Relaxed structures from a DFT study of Ag at the coincidence interface of Rh(111) with Al-terminated α-Al2O3(0001)

They can include metastable forms and reference structures, such as a clean host or a free molecule. Learned potentials proposed many of the starting structures, and made any amorphous part.

A slab (AgAl32O48Rh84), relaxed in r2SCAN with the first 28 atoms held:
165
Lattice="8.0621 4.6547 0 -8.0621 4.6547 0 0 0 35.74" pbc="T T F"
O 1.308 0.843 13.251
O 2.65 3.039 13.251
O 0.077 3.103 13.251
O -2.723 3.17 13.251
O 5.34 3.17 13.251
O -3.954 5.43 13.251
O -1.381 5.367 13.251
O 4.108 5.43 13.251
O 6.681 5.367 13.251
O 1.308 5.497 13.251
O 2.65 7.694 13.251
O 0.077 7.757 13.251
Al -1.342 2.328 13.843
Al -5.373 4.655 13.843
Al 2.689 4.655 13.843
Al -1.342 6.983 13.843
Rh 0.012 1.548 16.164
Rh 2.687 1.564 16.164
Rh -4.019 3.876 16.164
Rh -1.344 3.891 16.164
Rh 1.336 3.872 16.164
Rh 4.043 3.876 16.164
Rh 6.718 3.891 16.164
Rh -2.695 6.199 16.164
Rh 0.012 6.203 16.164
Rh 2.687 6.219 16.164
Rh 5.367 6.199 16.164
Rh 1.336 8.527 16.164
Al 0.001 0.001 6.5
Al -4.03 2.328 6.5
Al 4.032 2.328 6.5
Al 0.001 4.656 6.5
O 2.576 1.532 6.708
O 0.04 1.661 6.708
O 1.419 3.793 6.708
O -1.455 3.859 6.708
O 6.607 3.859 6.708
O -3.991 3.988 6.708
O 4.071 3.988 6.708
O -2.611 6.12 6.708
O 5.451 6.12 6.708
O 2.576 6.186 6.708
O 0.039 6.315 6.708
O 1.42 8.447 6.708
Al -1.342 2.328 7.623
Al -5.373 4.655 7.623
Al 2.689 4.655 7.623
Al -1.342 6.983 7.623
Al 1.345 2.328 7.877
Al -2.686 4.655 7.877
Al 5.376 4.655 7.877
Al 1.345 6.983 7.877
O -1.342 0.876 8.885
O -2.6 3.054 8.885
O -0.085 3.055 8.885
O -5.373 3.204 8.885
O 2.689 3.203 8.885
O -6.631 5.381 8.885
O -4.116 5.382 8.885
O 1.431 5.381 8.885
O 3.946 5.382 8.885
O -1.342 5.531 8.885
O -2.6 7.708 8.885
O -0.085 7.709 8.885
Al 0.001 0.001 9.773
Al -4.03 2.328 9.773
Al 4.032 2.328 9.773
Al 0.001 4.655 9.773
Al -1.342 2.328 10.22
Al -5.373 4.655 10.22
Al 2.689 4.655 10.22
Al -1.342 6.983 10.22
O 0.011 1.448 11.091
O 2.774 1.613 11.091
O -4.02 3.776 11.091
O 4.042 3.776 11.091
O -1.257 3.94 11.091
O 1.25 3.923 11.091
O 6.805 3.94 11.091
O 0.011 6.103 11.091
O -2.781 6.251 11.091
O 2.774 6.268 11.091
O 5.281 6.251 11.091
O 1.25 8.578 11.091
Al 1.345 2.328 12.083
Al -2.686 4.655 12.083
Al 5.376 4.656 12.083
Al 1.345 6.983 12.083
Al 0.001 0.001 12.347
Al -4.03 2.328 12.347
Al 4.033 2.328 12.347
Al 0.001 4.655 12.347
Rh -1.342 0.79 18.324
Rh -5.373 3.117 18.324
Rh -2.676 3.096 18.324
Rh -0.011 3.098 18.324
Rh 2.689 3.117 18.324
Rh -6.707 5.423 18.323
Rh -4.043 5.426 18.324
Rh -1.342 5.444 18.325
Rh 1.355 5.424 18.324
Rh 4.02 5.426 18.325
Rh -2.677 7.75 18.324
Rh -0.011 7.754 18.324
Rh 0.001 0.001 20.497
Rh -4.03 2.329 20.495
Rh -1.343 2.329 20.514
Rh 1.345 2.33 20.496
Rh 4.032 2.329 20.496
Rh -5.373 4.656 20.514
Rh -2.687 4.657 20.495
Rh 0.001 4.656 20.495
Rh 2.689 4.656 20.513
Rh 5.376 4.657 20.495
Rh -1.342 6.984 20.513
Rh 1.345 6.984 20.496
Rh -2.685 1.553 22.708
Rh 0.003 1.554 22.704
Rh 2.689 1.555 22.704
Rh -6.717 3.882 22.704
Rh -4.029 3.882 22.704
Rh -1.34 3.882 22.707
Rh 1.346 3.881 22.705
Rh 4.032 3.881 22.707
Rh 6.721 3.882 22.704
Rh -2.686 6.208 22.708
Rh 0.002 6.21 22.707
Rh 2.69 6.211 22.707
Rh -1.343 0.782 24.91
Rh 1.346 0.779 24.91
Rh -5.373 3.105 24.91
Rh -2.689 3.109 24.905
Rh -0.001 3.107 24.91
Rh 2.692 3.108 24.91
Rh 5.382 3.109 24.905
Rh -4.028 5.436 24.91
Rh -1.341 5.435 24.911
Rh 1.347 5.428 24.905
Rh 4.033 5.434 24.911
Rh 0.003 7.759 24.91
Rh 0.002 0.004 27.085
Rh -4.027 2.333 27.089
Rh -1.34 2.33 27.096
Rh 1.345 2.331 27.085
Rh 4.03 2.329 27.091
Rh -5.373 4.658 27.091
Rh -2.686 4.656 27.089
Rh 0.004 4.66 27.089
Rh 2.687 4.659 27.095
Rh 5.377 4.655 27.089
Rh -1.344 6.987 27.095
Rh 1.345 6.988 27.09
Rh -2.693 1.554 29.242
Rh -0.031 1.573 29.239
Rh 2.718 1.573 29.241
Rh -4.036 3.884 29.248
Rh -1.346 3.886 29.241
Rh 1.344 3.876 29.248
Rh 4.034 3.886 29.242
Rh 6.723 3.884 29.249
Rh -2.682 6.209 29.242
Rh -0.004 6.204 29.241
Rh 2.69 6.204 29.241
Rh 1.344 8.5 29.239
Ag 1.339 0.778 31.43

A slab (AgAl32O48Rh84), relaxed in r2SCAN with the first 28 atoms held:
165
Lattice="8.0621 4.6547 0 -8.0621 4.6547 0 0 0 35.74" pbc="T T F"
O 1.308 0.843 13.251
O 2.65 3.039 13.251
O 0.077 3.103 13.251
O -2.723 3.17 13.251
O 5.34 3.17 13.251
O -3.954 5.43 13.251
O -1.381 5.367 13.251
O 4.108 5.43 13.251
O 6.681 5.367 13.251
O 1.308 5.497 13.251
O 2.65 7.694 13.251
O 0.077 7.757 13.251
Al -1.342 2.328 13.843
Al -5.373 4.655 13.843
Al 2.689 4.655 13.843
Al -1.342 6.983 13.843
Rh 0.012 1.548 16.164
Rh 2.687 1.564 16.164
Rh -4.019 3.876 16.164
Rh -1.344 3.891 16.164
Rh 1.336 3.872 16.164
Rh 4.043 3.876 16.164
Rh 6.718 3.891 16.164
Rh -2.695 6.199 16.164
Rh 0.012 6.203 16.164
Rh 2.687 6.219 16.164
Rh 5.367 6.199 16.164
Rh 1.336 8.527 16.164
Al 0.001 0.001 6.5
Al -4.03 2.328 6.5
Al 4.032 2.328 6.5
Al 0.001 4.656 6.5
O 2.576 1.532 6.708
O 0.04 1.661 6.708
O 1.419 3.793 6.708
O -1.455 3.859 6.708
O 6.607 3.859 6.708
O -3.991 3.988 6.708
O 4.071 3.988 6.708
O -2.611 6.12 6.708
O 5.451 6.12 6.708
O 2.576 6.186 6.708
O 0.039 6.315 6.708
O 1.42 8.447 6.708
Al -1.342 2.328 7.623
Al -5.373 4.655 7.623
Al 2.689 4.655 7.623
Al -1.342 6.983 7.623
Al 1.345 2.328 7.877
Al -2.686 4.655 7.877
Al 5.376 4.655 7.877
Al 1.345 6.983 7.877
O -1.342 0.876 8.885
O -2.6 3.054 8.885
O -0.085 3.055 8.885
O -5.373 3.204 8.885
O 2.689 3.203 8.885
O -6.631 5.381 8.885
O -4.116 5.382 8.885
O 1.431 5.381 8.885
O 3.946 5.382 8.885
O -1.342 5.531 8.885
O -2.6 7.708 8.885
O -0.085 7.709 8.885
Al 0.001 0.001 9.773
Al -4.03 2.328 9.773
Al 4.032 2.328 9.773
Al 0.001 4.655 9.773
Al -1.342 2.328 10.22
Al -5.373 4.655 10.22
Al 2.689 4.655 10.22
Al -1.342 6.983 10.22
O 0.011 1.448 11.091
O 2.774 1.613 11.091
O -4.02 3.776 11.091
O 4.042 3.776 11.091
O -1.257 3.94 11.091
O 1.25 3.923 11.091
O 6.805 3.94 11.091
O 0.011 6.103 11.09
O -2.781 6.251 11.091
O 2.774 6.268 11.091
O 5.281 6.251 11.091
O 1.25 8.578 11.091
Al 1.345 2.328 12.083
Al -2.686 4.655 12.083
Al 5.376 4.656 12.083
Al 1.345 6.983 12.083
Al 0.001 0.001 12.347
Al -4.03 2.328 12.347
Al 4.033 2.328 12.347
Al 0.001 4.655 12.347
Rh -1.341 0.79 18.323
Rh -5.373 3.117 18.325
Rh -2.675 3.096 18.324
Rh -0.011 3.099 18.325
Rh 2.689 3.117 18.325
Rh -6.707 5.423 18.323
Rh -4.042 5.426 18.324
Rh -1.342 5.445 18.325
Rh 1.355 5.424 18.325
Rh 4.02 5.426 18.324
Rh -2.676 7.751 18.325
Rh -0.011 7.753 18.323
Rh 0.002 0.001 20.497
Rh -4.03 2.329 20.495
Rh -1.342 2.329 20.514
Rh 1.345 2.329 20.496
Rh 4.033 2.329 20.495
Rh -5.373 4.656 20.514
Rh -2.686 4.656 20.495
Rh 0.001 4.656 20.495
Rh 2.689 4.656 20.512
Rh 5.376 4.656 20.496
Rh -1.342 6.984 20.514
Rh 1.345 6.984 20.496
Rh -2.683 1.553 22.706
Rh 0.003 1.554 22.705
Rh 2.688 1.553 22.706
Rh -6.716 3.882 22.706
Rh -4.028 3.881 22.706
Rh -1.34 3.882 22.706
Rh 1.346 3.882 22.707
Rh 4.034 3.881 22.706
Rh 6.722 3.882 22.705
Rh -2.685 6.209 22.706
Rh 0.003 6.211 22.706
Rh 2.691 6.209 22.706
Rh -1.342 0.78 24.912
Rh 1.349 0.78 24.912
Rh -5.372 3.108 24.913
Rh -2.686 3.107 24.906
Rh 0.003 3.105 24.913
Rh 2.693 3.108 24.907
Rh 5.379 3.106 24.912
Rh -4.026 5.435 24.906
Rh -1.341 5.431 24.907
Rh 1.347 5.43 24.907
Rh 4.031 5.435 24.907
Rh 0.003 7.759 24.912
Rh 0.002 0.003 27.089
Rh -4.023 2.327 27.09
Rh -1.34 2.332 27.093
Rh 1.345 2.331 27.087
Rh 4.029 2.327 27.09
Rh -5.372 4.656 27.094
Rh -2.685 4.658 27.088
Rh 0.003 4.664 27.09
Rh 2.69 4.658 27.095
Rh 5.377 4.656 27.087
Rh -1.343 6.986 27.093
Rh 1.348 6.986 27.087
Rh -2.687 1.554 29.246
Rh 0.001 1.583 29.242
Rh 2.689 1.554 29.246
Rh -6.692 3.866 29.242
Rh -4.027 3.885 29.242
Rh -1.348 3.881 29.242
Rh 1.35 3.881 29.242
Rh 4.029 3.886 29.242
Rh 6.694 3.866 29.242
Rh -2.684 6.204 29.242
Rh 0.001 6.208 29.245
Rh 2.686 6.204 29.242
Ag 0.001 0.003 31.445
